First-principles data

| Compound | Case | Functional | Remark | Estimated outward kinetic energy of the ejected S atom after a recoil of 6.482 eV [eV] | Estimated outward kinetic energy of the ejected S atom after a recoil of 8.785 eV [eV] |
|---|---|---|---|---|---|
| initially bare Ru(0001), then modified (added S: 1.3 per nm²) | recoil ejection of S from the surface, kick along the outward normal to the S atom, which has 3 S-Ru bonds to the surface and is outermost, 0.76 nm² cell at 0 K | r2SCAN molecular dynamics | not checked against measurements | 0.20 | 2.58 |